First-principles data

We ran rev-vdW-DF2 on the Mo3Si(110) surface reaction MoBr3* → MoBr2* + Br* (Si-terminated slab, 17.7 at./nm² of preadsorbed Si) (1.35 nm² cell) (remark: the surface itself rearranges; the search may have missed a lower arrangement of the layer) and found that its molybdenum-bromine distance in the activated complex (bond being broken) is 3.34 Å, its abs(ν_imag) at the TS, rigid slab is 27 1/cm, its net Bader charge of the adsorbate at the transition state is -1.08 e and its zero-point energy correction to the forward activation energy is 0.00 eV.